At the PBEsol ΔSCF on r²SCAN+rVV10 geometries level, a C atom (in C2H4O2; bonded to 3 H and C) of reacted acetic acid (turned into C3H7O2 (with CH3 from the slab, on Si)) on amorphous SiO2 surface at a coverage of 4.1 Si-CH3 groups per nm² (coverage 0.69 per nm²) (remark: not checked against measurements; one small patch, and a learned potential made the glass; other products may be lower) shows a C 1s core-level shift (CLS) from the line of C with bonds to 3 H and to C in gas-phase AcOH of -1.99 eV.